DFT results

Formula	Method	Remark	Harmonic Gibbs free energy of adsorption at 10 Pa and 200 °C [eV]	Harmonic Gibbs free energy of adsorption at 10 Pa and 300 °C [eV]	Harmonic Gibbs free energy of adsorption at 10 Pa and 400 °C [eV]
H₂O on Al-terminated θ-CuAl₂(001)	RPBE//rev-vdW-DF2	the same calculation in rev-vdW-DF2 missed its lab check on binding energies	0.82	1.04	1.26